Simulation summary

PbCdO3 (R-3, #148) by HSE06 => volume 14.0 Å³ per atom